Simulation summary

Within GGA-PBEsol, lithium and silicon co-doped zinc blende AlN, 8.33 at.% Li and 16.7 at.% Si on the cation sublattice (fully relaxed, single Al₃₆Si₈Li₄N₄₈ SQS) (remark: not checked against measurements) is found to have an energy relative to the wurtzite phase of 79.9 meV per formula unit.
Within DFT-LDA, magnesium and germanium co-doped zinc blende GaN, 16.7 at.% Mg and 16.7 at.% Ge on the cation sublattice (fully relaxed, single Ga₃₂Mg₈Ge₈N₄₈ SQS) (remark: not checked against measurements) is found to have an energy relative to the wurtzite phase of -1.1 meV per formula unit.
Within GGA-PBEsol, zinc-blende Al₀.₆₇Sc₀.₃₃N co-doped with 2.08% Si on the cation sublattice and 2.08% C on the anion sublattice (fully relaxed, single Al₃₁Sc₁₆SiCN₄₇ SQS) (remark: not checked against measurements) is found to have an energy relative to the wurtzite phase of 95.2 meV per formula unit.
Within DFT-LDA, layered hexagonal Al₀.₆₇Sc₀.₃₃N (layers constrained to be planar) co-doped with 8.33% Hf on the cation sublattice and 8.33% C on the anion sublattice (fully relaxed, single Al₂₈Sc₁₆Hf₄C₄N₄₄ SQS) (remark: not checked against measurements) is found to have an energy relative to the wurtzite phase of 34.0 meV per formula unit.
rock salt GaN with Mg on 25% of the cation sites and Sn on 25% of the cation sites (stress-free, one quasi-random Ga24Mg12Sn12N48 cell) was studied in DFT-LDA (remark: the same calculation in r2SCAN+rVV10 missed its lab check), where its energy relative to the wurtzite phase equals 379.2 meV per formula unit.
Within DFT-LDA, GaN in the NaCl (B1) structure containing 8.33% beryllium and 8.33% zirconium on the metal sites (fully relaxed, single Ga₄₀Be₄Zr₄N₄₈ SQS) (remark: the same calculation in r2SCAN+rVV10 missed its lab check) is found to have an energy relative to the wurtzite phase of 681.1 meV per formula unit.
layered hexagonal Al₀.₆₇Sc₀.₃₃N (layers constrained to be planar) co-doped with 8.33% Zn on the cation sublattice and 8.33% O on the anion sublattice (fully relaxed, single Al₂₈Sc₁₆Zn₄N₄₄O₄ SQS) was studied in r2SCAN meta-GGA (remark: not checked against measurements), where its energy relative to the wurtzite phase equals 95.6 meV per formula unit.
scandium-doped rocksalt Zn₀.₆₇Mg₀.₃₃O, dopant site fraction 8.33%, compensating cation-vacancy site fraction 4.17% (fully relaxed, single Zn₂₆Mg₁₆Sc₄O₄₈ SQS) was studied in r2SCAN+rVV10 (remark: this method missed its lab check), where its energy relative to the wurtzite phase equals -65.1 meV per formula unit.
Within HSE06 on r2SCAN+rVV10 geometries, lithium and indium co-doped zinc blende ZnO, 16.7 at.% Li and 16.7 at.% In on the cation sublattice (fully relaxed, single Zn₃₂Li₈In₈O₄₈ SQS) (remark: not checked against measurements) is found to have an energy relative to the wurtzite phase of 9.7 meV per formula unit.
Within r2SCAN meta-GGA, halite-structured AlN with a cation-site Hf occupancy of 2.08% and an anion-site C occupancy of 2.08% (fully relaxed, single Al₄₇HfCN₄₇ SQS) (remark: the same calculation in r2SCAN+rVV10 missed its lab check) is found to have an energy relative to the wurtzite phase of 345.1 meV per formula unit.
zinc and tin co-doped zinc blende AlN, 12.5 at.% Zn and 12.5 at.% Sn on the cation sublattice (fully relaxed, single Al₃₆Zn₆Sn₆N₄₈ SQS) was studied in DFT-LDA (remark: not checked against measurements), where its energy relative to the wurtzite phase equals -3.4 meV per formula unit.
Within HSE06 on r2SCAN+rVV10 geometries, layered hexagonal (held flat) AlN with Y on 16.7% of the cation sites, with the dopants confined to every second basal plane (stress-free, Al40Y8N48 cell) (remark: not checked against measurements) is found to have an energy relative to the wurtzite phase of 253.1 meV per formula unit.
Within r2SCAN+rVV10, GaN in the NaCl (B1) structure containing 8.33% lithium and 8.33% phosphorus on the metal sites (fully relaxed, single Ga₄₀Li₄P₄N₄₈ SQS) (remark: this method missed its lab check) is found to have an energy relative to the wurtzite phase of 653.6 meV per formula unit.
Within r2SCAN meta-GGA, layered hexagonal BeO alloyed with Mg (41.7% of the cation sublattice), flat layers imposed (fully relaxed, single Be₂₈Mg₂₀O₄₈ SQS) (remark: not checked against measurements) is found to have an energy relative to the wurtzite phase of 163.5 meV per formula unit.
AlN:Be,Hf (12.5 and 12.5 cat%, respectively), layered hexagonal structure with the layers fixed flat (fully relaxed, single Al₃₆Be₆Hf₆N₄₈ SQS) was studied in HSE06 on r2SCAN+rVV10 geometries (remark: not checked against measurements), where its energy relative to the wurtzite phase equals 164.6 meV per formula unit.
Within r2SCAN+rVV10, rock salt AlN with P on 8.33% of the anion sites (relaxed lattice, Al₄₈P₄N₄₄ simulation cell) (remark: this method missed its lab check) is found to have an energy relative to the wurtzite phase of 445.7 meV per formula unit.
Within GGA-PBEsol, ZB ZnO containing germanium dopants on 2.08% of cation sites and compensating cation vacancies at a site fraction of 2.08% (fully relaxed, single Zn₄₆GeO₄₈ SQS) (remark: not checked against measurements) is found to have an energy relative to the wurtzite phase of 16.0 meV per formula unit.
layered hexagonal (held flat) ZnO with Na on 8.33% of the cation sites and Al on 8.33% of the cation sites (stress-free, one quasi-random Zn40Na4Al4O48 cell) was studied in HSE06 on r2SCAN+rVV10 geometries (remark: not checked against measurements), where its energy relative to the wurtzite phase equals 88.3 meV per formula unit.
Within DFT-LDA, strontium and germanium co-doped zinc blende AlN, 12.5 at.% Sr and 12.5 at.% Ge on the cation sublattice (fully relaxed, single Al₃₆Sr₆Ge₆N₄₈ SQS) (remark: not checked against measurements) is found to have an energy relative to the wurtzite phase of 29.9 meV per formula unit.
Al₀.₇₅Sc₀.₂₅N:Ca,Si (4.17 and 4.17 cat%, respectively), layered hexagonal structure with the layers fixed flat (fully relaxed, single Al₃₂Sc₁₂Si₂Ca₂N₄₈ SQS) was studied in HSE06 on r2SCAN+rVV10 geometries (remark: not checked against measurements), where its energy relative to the wurtzite phase equals 131.7 meV per formula unit.
AlN:Ca,Sn (4.17 and 4.17 cat%, respectively), layered hexagonal structure with the layers fixed flat (fully relaxed, single Al₄₄Ca₂Sn₂N₄₈ SQS) was studied in r2SCAN meta-GGA (remark: not checked against measurements), where its energy relative to the wurtzite phase equals 242.8 meV per formula unit.
Within r2SCAN meta-GGA, AlN in the NaCl (B1) structure containing 16.7% beryllium and 16.7% silicon on the metal sites (fully relaxed, single Al₃₂Be₈Si₈N₄₈ SQS) (remark: the same calculation in r2SCAN+rVV10 missed its lab check) is found to have an energy relative to the wurtzite phase of 502.2 meV per formula unit.
Within r2SCAN+rVV10, zinc blende AlN with Sr on 8.33% of the cation sites and Si on 8.33% of the cation sites (stress-free, one quasi-random Al40Sr4Si4N48 cell) (remark: not checked against measurements) is found to have an energy relative to the wurtzite phase of 26.8 meV per formula unit.
zinc blende GaN with Ca on 12.5% of the cation sites and Ge on 12.5% of the cation sites (stress-free, one quasi-random Ga36Ca6Ge6N48 cell) was studied in GGA-PBEsol (remark: not checked against measurements), where its energy relative to the wurtzite phase equals 2.1 meV per formula unit.
Within r2SCAN meta-GGA, ZnO in the NaCl (B1) structure containing 8.33% lithium and 8.33% scandium on the metal sites (fully relaxed, single Zn₄₀Li₄Sc₄O₄₈ SQS) (remark: the same calculation in r2SCAN+rVV10 missed its lab check) is found to have an energy relative to the wurtzite phase of 87.6 meV per formula unit.
Al₀.₇₅Sc₀.₂₅N:Ca,Hf (4.17 and 4.17 cat%, respectively), layered hexagonal structure with the layers fixed flat (fully relaxed, single Al₃₂Sc₁₂Hf₂Ca₂N₄₈ SQS) was studied in r2SCAN meta-GGA (remark: not checked against measurements), where its energy relative to the wurtzite phase equals 106.2 meV per formula unit.
Within GGA-PBEsol, lithium and titanium co-doped zinc blende GaN, 2.08 at.% Li and 4.17 at.% Ti on the cation sublattice (fully relaxed, single Ga₄₅Ti₂LiN₄₈ SQS) (remark: not checked against measurements) is found to have an energy relative to the wurtzite phase of 19.2 meV per formula unit.
AlN in the NaCl (B1) structure containing 2.08% lithium and 4.17% silicon on the metal sites (fully relaxed, single Al₄₅Si₂LiN₄₈ SQS) was studied in r2SCAN+rVV10 (remark: this method missed its lab check), where its energy relative to the wurtzite phase equals 309.2 meV per formula unit.
Within r2SCAN+rVV10, AlN in the NaCl (B1) structure containing 25% magnesium and 25% zirconium on the metal sites (fully relaxed, single Al₂₄Mg₁₂Zr₁₂N₄₈ SQS) (remark: this method missed its lab check) is found to have an energy relative to the wurtzite phase of -84.6 meV per formula unit.